- wurtzite AlN, hafnium incorporated on the aluminum sublattice next to titanium incorporated on the aluminum sublattice (Hf_Al–Ti_Al), charge +1, spin 1/2, about Cs symmetry, nucleus: Al with 4 N at 1.87 to 1.90 Å, 3.17 Å from the atom with the most spin, mean of 2 alike: HSE06 hybrid DFT (remark: the isotropic part lacks core polarization) principal ²⁷Al hyperfine coupling of smallest magnitude 8.12 MHz, intermediate-magnitude principal component of A(²⁷Al) 8.53 MHz, principal ²⁷Al hyperfine coupling of largest magnitude 11.1 MHz